Computed values

Formula	System	Method	Remark	Result
adsorbed N2O on bare Ru(0001)	0.99 intact molecules per nm²	rev-vdW-DF2	the same calculation in r2SCAN+rVV10 missed its lab check; at best metastable, as a reacted form is lower in r2SCAN+rVV10	ΔE_ads (negative means binding) -1.24 eV
CO on an unpassivated Ge(100) wafer surface, p(2×2) with buckled dimers	0.78 intact molecules per nm²	HSE06-D3//r2SCAN+rVV10	the same calculation in r2SCAN+rVV10 missed its lab check	ΔE_ads (negative means binding) -0.64 eV
ZrCl4/fluorinated m-HfO2(-111) (18.3 F nm⁻²)	0.76 intact molecules per nm²	rev-vdW-DF2//r2SCAN+rVV10	not checked against measurements; partly dissociated, with a bond stretched by over 18%; the surface is metastable, as it has a lower form	ΔE_ads (negative means binding) -0.53 eV
cyclo[CH2CH2CH2CHCH] adsorbed on W(110)	-	RPBE//rev-vdW-DF2	the same calculation in rev-vdW-DF2 missed its lab check	binding energy to the surface (negative if bound) -0.69 eV; E_form using CH4 gas and H2 gas as references 4.69 eV
octafluorocyclobutane adsorbed on bare Co(0001)	coverage 1.19 per nm², intact	rev-vdW-DF2	the same calculation in r2SCAN+rVV10 missed its lab check	ΔE_ads (negative means binding) -0.27 eV
SF6 adsorbed on the (0001) face of β-Si3N4 carrying 6.0 × 10¹⁴ cm⁻² OH and 6.0 × 10¹⁴ cm⁻² NH	0.67 intact molecules per nm²	rev-vdW-DF2//r2SCAN+rVV10	not checked against measurements; the surface is metastable, as it has a lower form	ΔE_ads (negative means binding) -0.19 eV
H2S/α-cristobalite SiO2(101) with 4.9 OCH3 nm⁻²	0.61 intact molecules per nm²	CCSD(T)-corrected RPA+rSE//r2SCAN+rVV10	not checked against measurements; distant slab atoms move, so it may depend on the cell's size	ΔE_ads (negative means binding) -0.29 eV
BuSH adsorbed on 4H-SiC(0001), with one OH on each top Si atom	1.02 intact molecules per nm²	rev-vdW-DF2//r2SCAN+rVV10	not checked against measurements; an idealized termination	ΔE_ads (negative means binding) -0.46 eV
Hf/N-terminated HfN(100) with adsorbed CH3NCH2	-	optB88-vdW//rev-vdW-DF2	the same calculation in rev-vdW-DF2 missed its lab check; the program warned about an electronic state	binding energy to the surface (negative if bound) -2.15 eV; E_f [CH4(g)/NH3(g)/H2(g) reference] 0.90 eV
CF4 on clean Cu2O(111)	0.81 intact molecules per nm²	r2SCAN+rVV10	not checked against measurements; the surface is metastable, as it has a lower form	ΔE_ads (negative means binding) -0.28 eV
Mn(MeCp)(CO)3 adsorbed on bare Cu(111)	1.14 intact molecules per nm²	vdW-DF2	the same calculation in r2SCAN+rVV10 missed its lab check	ΔE_ads (negative means binding) -0.53 eV
CH3CH2CHCH2* on Rh(211)	-	r2SCAN+rVV10//rev-vdW-DF2	the same calculation in rev-vdW-DF2 missed its lab check; the slab's lower magnetic state isn't used	binding energy to the surface (negative if bound) -2.13 eV; E_form using CH4 gas and H2 gas as references 1.76 eV
BCl3 adsorbed on Si(100)-(2×1) with one NH2 and one H per dimer, all NH2 on the same side of the row	0.85 intact molecules per nm²	ωB97M-V//r2SCAN+rVV10	not checked against measurements	ΔE_ads (negative means binding) -1.69 eV
W(CO)6 on the chlorinated rutile TiO2(110) surface carrying 2.6 terminal and 2.6 bridging Cl atoms per nm²	0.87 intact molecules per nm²	r2SCAN+rVV10	not checked against measurements; depends on the slab's thickness	ΔE_ads (negative means binding) -0.91 eV
AlCl3/Si0.5Ge0.5(100) with OH bonded to the dimer Si and H bonded to the dimer Ge, alternating from side to side along the row	0.82 intact molecules per nm²	r2SCAN+rVV10	not checked against measurements; one random arrangement of the alloy; counts from the monomer, though the vapour can be largely dimers	ΔE_ads (negative means binding) -1.89 eV
BCl3 adsorbed on fluorinated α-Al2O3(0001), with 15.3 bridging F per nm²	coverage 0.73 per nm², intact	ωB97M-V//r2SCAN+rVV10	not checked against measurements	ΔE_ads (negative means binding) -0.34 eV
Ti(CH3CH(CH3)O)4 adsorbed on Al-terminated γ-TiAl(110)	-	optB88-vdW//rev-vdW-DF2	the same calculation in rev-vdW-DF2 missed its lab check	binding energy to the surface (negative if bound) -3.56 eV; E_f (vs. Ti(s), CH4(g), H2O(g), H2(g)) 0.23 eV
SiCl3CH3 adsorbed on Si-terminated ZrSi2(021) (axes c < a < b)	-	RPBE//rev-vdW-DF2	the same calculation in rev-vdW-DF2 missed its lab check	binding energy to the surface (negative if bound) 0.20 eV; formation energy relative to CH4(g), SiH4(g), HCl(g) and H2(g) -1.76 eV
Al(dmap)(CH3)2 adsorbed on Ni(111)	dmap: 1-dimethylamino-2-propoxide	r2SCAN+rVV10//rev-vdW-DF2	the same calculation in rev-vdW-DF2 missed its lab check	binding energy to the surface (negative if bound) -1.50 eV; formation energy relative to Al(s), CH4(g), H2O(g), NH3(g) and H2(g) 3.28 eV
Al(CH3)2I* on Mo(321)	-	r2SCAN+rVV10//rev-vdW-DF2	the same calculation in rev-vdW-DF2 missed its lab check; some starts fell apart, so it may be short-lived	binding energy to the surface (negative if bound) -3.52 eV; E_f (vs. Al(s), CH4(g), HI(g), H2(g)) -3.19 eV
HfCp(NMe2)3 adsorbed on bare β-Mo2N(001)	0.69 intact molecules per nm²	vdW-DF2	the same calculation in r2SCAN+rVV10 missed its lab check; the surface is metastable, as it has a lower form	ΔE_ads (negative means binding) -1.60 eV
freestanding MoS2 monolayer with adsorbed SiHCl3	0.72 intact molecules per nm²	rev-vdW-DF2//r2SCAN+rVV10	not checked against measurements	ΔE_ads (negative means binding) -0.36 eV
cyclo[C(CH2CH3)CH2CH2CH2CH] ring adsorbed on Si-terminated IrSi(011) (b < a < c setting)	-	RPBE//rev-vdW-DF2	the same calculation in rev-vdW-DF2 missed its lab check	binding energy to the surface (negative if bound) 0.14 eV; E_form using CH4 gas and H2 gas as references 6.93 eV
OH on clean NiAl(110)	1.08 intact molecules per nm²	vdW-DF2	the same calculation in r2SCAN+rVV10 missed its lab check	ΔE_ads (negative means binding) -3.53 eV